Computed values

PET-OMat-S (machine-learned potential) gives PdNi (P-6m2) an elastic stiffness c44 of 44.49 GPa, a Voigt-Reuss-Hill Poisson ratio ν_VRH of 0.360, a longitudinal sound velocity v_l (polycrystalline) of 4.948 km s⁻¹, an isotropic aggregate V_S of 2.312 km s⁻¹ and a θ_D from elastic constants of 326.9 K. PET-OMat-S (machine-learned potential) predicts that InGa2Sb3 (I-4m2) has an elastic stiffness c44 of 30.14 GPa, a Voigt-Reuss-Hill Poisson ratio ν_VRH of 0.263, an empirically estimated Vickers hardness of 3.417 GPa, a longitudinal sound velocity v_l (polycrystalline) of 3.631 km s⁻¹, an isotropic aggregate V_S of 2.059 km s⁻¹ and a θ_D from elastic constants of 214.4 K. MACE-MPA-0+D3(BJ) (machine-learned potential) gives BiSbI6 (P312) an elastic stiffness c44 of 3.62 GPa and a Voigt-Reuss-Hill Poisson ratio ν_VRH of 0.216. MACE-MPA-0 (machine-learned potential) gives ScInO3 (P-3m1) an elastic stiffness c44 of 67.12 GPa and a highest phonon frequency at q = 0 for the cell used in the calculation of 541.5 1/cm. PET-OMat-S (machine-learned potential) predicts that Pb5Se4Te (R-3m) has an elastic stiffness c44 of 34.80 GPa, a Voigt-Reuss-Hill Poisson ratio ν_VRH of 0.285, a longitudinal sound velocity v_l (polycrystalline) of 3.025 km s⁻¹, an isotropic aggregate V_S of 1.659 km s⁻¹ and a θ_D from elastic constants of 175.2 K. PET-OMat-S (machine-learned potential) predicts that CdHgZn3S5 (R3m) has an elastic stiffness c44 of 22.03 GPa. MACE-MPA-0+D3(BJ) (machine-learned potential) predicts that In4TeSe2S (P3m1) has an elastic stiffness c44 of 5.16 GPa. PET-OMAD-S (machine-learned potential) predicts that Ga3Al2As4Sb (R3m) has an elastic stiffness c44 of 30.15 GPa, a Voigt-Reuss-Hill Poisson ratio ν_VRH of 0.259 and an empirically estimated Vickers hardness of 5.177 GPa.